{"compound": "the aqueous equilibrium [Au(H2O)4]³⁺ + Br⁻ ⇌ [AuBr(H2O)3]²⁺ + H2O", "method": "ωB97M-V/SMD//B3LYP-D4 with no outer waters", "remark": "this method missed its lab check; the method's mean absolute error on like measurements is 8.1 log units", "log10 of the binding constant at 25 °C": 26.8, "standard Gibbs energy of reaction at 25 °C [kJ/mol]": -152.8}
{"compound": "the aqueous equilibrium [Sc(H2O)7]³⁺ + SO4²⁻ ⇌ [Sc(SO4)(H2O)5]⁺ + 2 H2O", "system": "ligand, in any protonation state: sulfate", "method": "ωB97M-V/C-PCM//B3LYP-D4 with no outer waters", "remark": "the same calculation in ωB97M-V/SMD missed its lab check", "log10 of the binding constant at 25 °C": 29.6}
{"compound": "complex formation equilibrium CH5N + [Cu(H2O)6]²⁺ ⇌ [Cu(CH5N)(H2O)5]²⁺ + H2O in aqueous medium", "system": "ligand, in any protonation state: methylamine", "method": "r2SCAN-D4/SMD//B3LYP-D4 with no outer waters", "remark": "the same calculation in ωB97M-V/SMD missed its lab check; the method's mean absolute error on like measurements is 8.8 log units", "log10 of the binding constant at 25 °C": 8.7}
{"compound": "the aqueous equilibrium [Ir(H2O)6]³⁺ + NH3 ⇌ [Ir(NH3)(H2O)5]³⁺ + H2O", "method": "PBE0-D3(BJ)/SMD//B3LYP-D4 with 12 explicit outer waters", "remark": "the same calculation in ωB97M-V/SMD missed its lab check; the method's mean absolute error on like measurements is 2.2 log units", "log10 of the binding constant at 25 °C": 12.8}
{"compound": "reaction [Ru(H2O)6]³⁺ + C6H4NO2⁻ ⇌ [Ru(C6H4NO2)(H2O)4]²⁺ + 2 H2O in aqueous solution", "system": "ligand, in any protonation state: picolinate", "method": "PBE0-D3(BJ)/SMD//B3LYP-D4 with no outer waters", "remark": "the same calculation in ωB97M-V/SMD missed its lab check; the method's mean absolute error on like measurements is 8.8 log units", "log10 of the binding constant at 25 °C": 29.6}
{"compound": "reaction of [Au(H2O)4]³⁺ with NH3 in water to yield [Au(NH3)(H2O)3]³⁺ and H2O", "method": "ωB97M-V/SMD//B3LYP-D4 with no outer waters", "remark": "this method missed its lab check; the method's mean absolute error on like measurements is 8.1 log units", "log10 of the binding constant at 25 °C": 22.5, "standard Gibbs energy of reaction at 25 °C [kJ/mol]": -128.7}
{"compound": "[Al(H2O)6]³⁺(aq) + H2P2O7²⁻(aq) ⇌ [Al(H2P2O7)(H2O)5]⁺(aq) + H2O", "system": "ligand, in any protonation state: pyrophosphate", "method": "PBE0-D3(BJ)/SMD//B3LYP-D4 with 12 explicit outer waters", "remark": "the same calculation in ωB97M-V/SMD missed its lab check; the method's mean absolute error on like measurements is 2.2 log units", "log10 of the binding constant at 25 °C": 3.8}
{"compound": "aqueous complexation of [Ni(H2O)6]²⁺ by C6H5O7³⁻ yielding [Ni(C6H5O7)(H2O)3]⁻ plus 3 H2O", "system": "ligand, in any protonation state: citrate", "method": "ωB97M-V/C-PCM//B3LYP-D4 with no outer waters", "remark": "the same calculation in ωB97M-V/SMD missed its lab check", "log10 of the binding constant at 25 °C": 31.5}
{"compound": "complex formation equilibrium C6H5N3 + [Ru(H2O)6]²⁺ ⇌ [Ru(C6H5N3)(H2O)5]²⁺ + H2O in aqueous medium", "system": "ligand, in any protonation state: benzotriazole", "method": "LC-ωPBE-D3(BJ)/SMD//B3LYP-D4 with no outer waters", "remark": "the same calculation in ωB97M-V/SMD missed its lab check; the method's mean absolute error on like measurements is 8.8 log units", "log10 of the binding constant at 25 °C": 8.4}
{"compound": "complex formation equilibrium C3H4N2 + [Ni(H2O)6]²⁺ ⇌ [Ni(C3H4N2)(H2O)5]²⁺ + H2O in aqueous medium", "system": "ligand, in any protonation state: pyrazole", "method": "PBE0-D3(BJ)/SMD//B3LYP-D4 with no outer waters", "remark": "the same calculation in ωB97M-V/SMD missed its lab check; the method's mean absolute error on like measurements is 8.8 log units", "log10 of the binding constant at 25 °C": 4.0}
{"compound": "reaction of [Ga(H2O)6]³⁺ with C3H4N2 in water to yield [Ga(C3H4N2)(H2O)5]³⁺ and H2O", "system": "ligand, in any protonation state: pyrazole", "method": "DLPNO-CCSD(T)/CBS//B3LYP-D4 plus ωB97M-V/SMD solvation with no outer waters", "remark": "the same calculation in ωB97M-V/SMD missed its lab check; the method's mean absolute error on like measurements is 9.5 log units", "log10 of the binding constant at 25 °C": 3.5}
{"compound": "complexation equilibrium [Co(H2O)6]²⁺ + C2H2N3⁻ ⇌ [Co(C2H2N3)(H2O)5]⁺ + H2O in water", "system": "ligand, in any protonation state: 1,2,3-triazole", "method": "r2SCAN-D4/SMD//B3LYP-D4 with no outer waters", "remark": "the same calculation in ωB97M-V/SMD missed its lab check; the method's mean absolute error on like measurements is 8.8 log units", "log10 of the binding constant at 25 °C": 10.2}
{"compound": "reaction of [Fe(NH3)5(H2O)]³⁺ with NH3 in water to yield [Fe(NH3)6]³⁺ and H2O", "method": "PBE0-D3(BJ)/SMD//B3LYP-D4 with no outer waters", "remark": "the same calculation in ωB97M-V/SMD missed its lab check; the method's mean absolute error on like measurements is 8.8 log units", "log10 of the binding constant at 25 °C": 7.1}
{"compound": "[Zn(H2O)6]²⁺ + Br⁻ = [ZnBr(H2O)5]⁺ + H2O in aqueous solution", "method": "DLPNO-CCSD(T)/CBS//B3LYP-D4 plus ωB97M-V/SMD solvation with no outer waters", "remark": "the same calculation in ωB97M-V/SMD missed its lab check; the method's mean absolute error on like measurements is 9.5 log units", "log10 of the binding constant at 25 °C": 6.7}
{"compound": "solution equilibrium [In(H2O)6]^3+ + C2H8N2 <=> [In(C2H8N2)(H2O)4]^3+ + 2 H2O with water as the solvent", "system": "ligand, in any protonation state: ethylenediamine", "method": "LC-ωPBE-D3(BJ)/SMD//B3LYP-D4 with no outer waters", "remark": "the same calculation in ωB97M-V/SMD missed its lab check; the method's mean absolute error on like measurements is 8.8 log units", "log10 of the binding constant at 25 °C": 18.9}
{"compound": "reaction [Ce(H2O)8]³⁺ + C5H7O2⁻ ⇌ [Ce(C5H7O2)(H2O)6]²⁺ + 2 H2O in aqueous solution", "system": "ligand, in any protonation state: acetylacetonate", "method": "r2SCAN-D4/SMD//B3LYP-D4 with 12 explicit outer waters", "remark": "the same calculation in ωB97M-V/SMD missed its lab check; the method's mean absolute error on like measurements is 1.9 log units; Ce's f orbital was held fixed, which can move it by several kJ/mol", "log10 of the binding constant at 25 °C": 8.5}
{"compound": "reaction [Al(H2O)6]³⁺ + C6H4NO2⁻ ⇌ [Al(C6H4NO2)(H2O)4]²⁺ + 2 H2O in aqueous solution", "system": "ligand, in any protonation state: picolinate", "method": "r2SCAN-D4/SMD//B3LYP-D4 with no outer waters", "remark": "the same calculation in ωB97M-V/SMD missed its lab check; the method's mean absolute error on like measurements is 8.8 log units", "log10 of the binding constant at 25 °C": 17.0}
{"compound": "aqueous-phase reaction [Cd(H2O)7]²⁺ + C2H8N2 → [Cd(C2H8N2)(H2O)4]²⁺ + 3 H2O", "system": "ligand, in any protonation state: ethylenediamine", "method": "DLPNO-CCSD(T)/CBS//B3LYP-D4 plus ωB97M-V/SMD solvation with no outer waters", "remark": "the same calculation in ωB97M-V/SMD missed its lab check; the method's mean absolute error on like measurements is 9.5 log units", "log10 of the binding constant at 25 °C": 13.1}
{"compound": "solution equilibrium Cl^- + [CrCl5(H2O)]^2- <=> [CrCl6]^3- + H2O with water as the solvent", "method": "PBE0-D3(BJ)/SMD//B3LYP-D4 with no outer waters", "remark": "the same calculation in ωB97M-V/SMD missed its lab check; the method's mean absolute error on like measurements is 8.8 log units", "log10 of the binding constant at 25 °C": -4.4}
{"compound": "reaction [GeF5(H2O)]⁻ + F⁻ ⇌ [GeF6]²⁻ + H2O in aqueous solution", "method": "DLPNO-CCSD(T)/CBS//B3LYP-D4 plus ωB97M-V/SMD solvation with no outer waters", "remark": "the same calculation in ωB97M-V/SMD missed its lab check; the method's mean absolute error on like measurements is 9.5 log units", "log10 of the binding constant at 25 °C": 17.2}
{"compound": "F⁻ coordination to aqueous [MoF3(H2O)3] forming [MoF4(H2O)2]⁻ with loss of H2O", "method": "ωB97M-V/SMD//B3LYP-D4 with no outer waters", "remark": "this method missed its lab check; the method's mean absolute error on like measurements is 8.1 log units", "log10 of the binding constant at 25 °C": 13.5, "standard Gibbs energy of reaction at 25 °C [kJ/mol]": -77.0}
{"compound": "aqueous equilibrium [In(HO2)(H2O)5]²⁺ + HO2⁻ ⇌ [In(HO2)2(H2O)5]⁺", "system": "ligand, in any protonation state: peroxide", "method": "LC-ωPBE-D3(BJ)/SMD//B3LYP-D4 with no outer waters", "remark": "the same calculation in ωB97M-V/SMD missed its lab check; the method's mean absolute error on like measurements is 8.8 log units", "log10 of the binding constant at 25 °C": 10.3}
{"compound": "complexation equilibrium [Cu(C2O4)(H2O)4](aq) + C2O4²⁻(aq) ⇌ [Cu(C2O4)2(H2O)]²⁻(aq) + 3 H2O", "system": "ligand, in any protonation state: oxalate", "method": "ωB97M-V/C-PCM//B3LYP-D4 with no outer waters", "remark": "the same calculation in ωB97M-V/SMD missed its lab check", "log10 of the binding constant at 25 °C": 19.3}
{"compound": "complexation equilibrium [Co(H2O)6]²⁺ + HO2⁻ ⇌ [Co(HO2)(H2O)5]⁺ + H2O in water", "system": "ligand, in any protonation state: peroxide", "method": "ωB97M-V/SMD//B3LYP-D4 with 12 explicit outer waters", "remark": "this method missed its lab check; the method's mean absolute error on like measurements is 1.8 log units", "log10 of the binding constant at 25 °C": 5.6, "standard Gibbs energy of reaction at 25 °C [kJ/mol]": -32.2}